NdOBr(001) deposited on TiPtGe(110) was studied in r2SCAN+rVV10 with HSE06 band edges (remark: 4f levels left out), where its band offset VBM(film) − VBM(substrate) equals -3.56 eV and its band offset CBM(film) − CBM(substrate) equals 0.43 eV.
the junction between GaAs0.4375P0.5Sb0.0625 and AlxGa1−xAs (x = 0.8125), coherently strained to (001)-oriented GaAs was studied in HSE06 + spin-orbit coupling, where its band offset CBM(second layer) − CBM(first layer) equals -0.044 eV, its band offset VBM(first layer) − VBM(second layer) equals 0.396 eV, its theoretical bandgap of the first layer equals 1.615 eV and its theoretical bandgap of the second layer equals 1.967 eV.
diamond(110) covered by Ti3SiC2 was studied in r2SCAN, where its interfacial energy γ equals 0.43 J/m^2.
the junction between InxGa1−xP (x = 0.3125) and AlAs1−xPx (x = 0.875), coherently strained to (110)-oriented GaP was studied in HSE06 + spin-orbit coupling, where its band offset CBM(second layer) − CBM(first layer) equals -0.264 eV, its band offset VBM(first layer) − VBM(second layer) equals 0.645 eV, its theoretical bandgap of the first layer equals 1.669 eV and its theoretical bandgap of the second layer equals 2.050 eV.
Ibam SiS2(010) on I-42m Cu2CdGeTe4(001) was studied in r2SCAN+rVV10 with HSE06 band edges, where its band offset VBM(film) − VBM(substrate) equals -2.50 eV and its band offset CBM(film) − CBM(substrate) equals 0.85 eV.
Within r2SCAN, a crystalline TaZrC2/HfO2 gate stack, with 4.5 O/nm² at the interface (remark: a learned potential made the glass) is found to have a workfunction of the detached gate metal of 4.746 eV.
F interstitial at the interface between TiC(111) and 4H-SiC(0001) (2D concentration of 3.05×10¹⁴ atoms per cm²) was studied in r2SCAN (remark: a lone dopant may differ; an idealized interface; this method failed its lab check on Si and Ge), where its electron barrier change due to interface doping, ΦBn(doped) − ΦBn(clean) equals -0.33 eV.
Within r2SCAN+rVV10, Fd-3m ZrW2(111) on Pnnm FeAs2(001) is found to have a closest atomic contact across the interface of 2.38 angstrom and an interfacial dipole shift of -0.98 eV.
BeO(10-10) on rhombohedral CuAlO2(11-20) was studied in r2SCAN+rVV10, where its ideal work of separation (W_sep) equals 0.89 J/m^2, its closest atomic contact across the interface equals 1.68 angstrom and its interfacial dipole shift equals -0.24 eV.
Within r2SCAN+rVV10 with HSE06 band edges, OsSi(110) deposited on Na2Se(110) is found to have a band offset VBM(film) − VBM(substrate) of 3.04 eV and a band offset CBM(film) − CBM(substrate) of 0.89 eV.
FePd(001) on PdAs2(100) was studied in r2SCAN+rVV10, where its ideal work of separation (W_sep) equals 3.08 J/m^2, its closest atomic contact across the interface equals 2.38 angstrom and its Φ(film) − Φ(substrate) equals -0.70 eV.
N-terminated diamond(001) covered by ScPd was studied in r2SCAN with HSE06 band edges (remark: this method failed its lab check), where its n-SBH equals 3.72 eV and its p-SBH equals 1.58 eV.
Within r2SCAN+rVV10, Bi2SiO5(100) on Cu3NbSe4(110) is found to have an ideal work of separation (W_sep) of 0.85 J/m^2, a closest atomic contact across the interface of 1.86 angstrom and an interfacial dipole shift of -0.12 eV.
Sr2B2O5(001) on YCrO3(100) was studied in r2SCAN+rVV10, where its ideal work of separation (W_sep) equals 1.28 J/m^2, its closest atomic contact across the interface equals 2.30 angstrom and its interfacial dipole shift equals -1.23 eV.
Within r2SCAN+rVV10, CaMg2Sb2(0001) on ScCl3(0001) is found to have an ideal work of separation (W_sep) of 0.21 J/m^2, a closest atomic contact across the interface of 2.78 angstrom and an interfacial dipole shift of -0.15 eV.
Within r2SCAN+rVV10, the Sn(100)/BeAl2O4(100) interface (remark: this method failed a lab check: a work of adhesion's change between two substrates) is found to have a separation work of 0.87 J/m^2, a min(W_sep, 2γ_metal) of 0.87 J/m^2 and a contact angle of 62 degrees.
Within r2SCAN with HSE06 band edges, 6H-SiC(000-1) covered by ErAs (remark: this method failed its lab check; 4f levels left out) is found to have an n-SBH of 2.67 eV and a p-SBH of 0.24 eV.
hexagonal Co(0001) on RuP2(010) was studied in r2SCAN+rVV10, where its closest atomic contact across the interface equals 2.08 angstrom and its interfacial dipole shift equals -0.28 eV.
the Hf(0001)/ZnGeAs2(101) interface was studied in r2SCAN+rVV10 with HSE06 band edges (remark: this method failed a lab check: a barrier's change between two metals on one substrate), where its n-SBH equals 0.44 eV and its p-SBH equals 0.58 eV.
Within r2SCAN+rVV10, HfTe2(0001) on RbLaO2(10-11) (remark: this method failed a lab check: work of separation) is found to have an ideal work of separation (W_sep) of 0.25 J/m^2.
Within r2SCAN, Ge(001) covered by Er5Ga3 is found to have an interfacial energy γ of -1.51 J/m^2.
Pm(0001) on ScAl3N4(010) [wurtzite (11-20)] was studied in r2SCAN+rVV10 (remark: this method failed a lab check: work of separation), where its ideal work of separation (W_sep) equals 2.01 J/m^2.
Within r2SCAN+rVV10, CdTe(100) on Y2SiO5(10-1) is found to have an ideal work of separation (W_sep) of 0.62 J/m^2, a closest atomic contact across the interface of 2.31 angstrom and an interfacial dipole shift of 0.19 eV.
Within r2SCAN+rVV10 with HSE06 band edges, the TiSb2(112)/GeSe(100) interface (remark: this method failed a lab check: a barrier's change between two metals on one substrate) is found to have an n-SBH of 0.45 eV and a p-SBH of 0.88 eV.
Within r2SCAN, a CoTi/HfSiO4 gate stack (remark: a learned potential made the glass; this method failed a lab check: effective work function on HfO₂) is found to have a metal gate effective work function of 4.075 eV.
the Fe(110)/rutile-type TiO2(101) interface was studied in r2SCAN+rVV10 (remark: this method failed a lab check: a work of adhesion's change between two substrates), where its separation work equals 1.99 J/m^2, its min(W_sep, 2γ_metal) equals 1.99 J/m^2 and its contact angle equals 108 degrees.
Within r2SCAN with HSE06 band edges, diamond(001) covered by YSb (remark: this method failed its lab check) is found to have an n-SBH of 4.53 eV and a p-SBH of 0.77 eV.
Within r2SCAN+rVV10 with HSE06 band edges, the Ir(111)/cubic HfO2(111) interface (remark: this method failed a lab check: a barrier's change between two metals on one substrate) is found to have an n-SBH of 2.64 eV and a p-SBH of 2.79 eV.
TbHg(110) on AlGaN2(100) [wurtzite (11-20)] was studied in r2SCAN+rVV10, where its closest atomic contact across the interface equals 2.16 angstrom and its interfacial dipole shift equals -0.93 eV.
Nb5Se4(110) on BaSiF6(10-10) was studied in r2SCAN+rVV10, where its closest atomic contact across the interface equals 2.35 angstrom and its interfacial dipole shift equals 0.46 eV.
the PrHg(110)/cubic CdSe(110) interface was studied in r2SCAN+rVV10 with HSE06 band edges (remark: this method failed a lab check: a barrier's change between two metals on one substrate; 4f levels left out), where its n-SBH equals -0.32 eV and its p-SBH equals 1.71 eV.
InAlAs2(001) covered by Pd2Ga was studied in r2SCAN with HSE06 band edges (remark: this method failed its lab check), where its n-SBH equals 0.54 eV and its p-SBH equals 0.82 eV.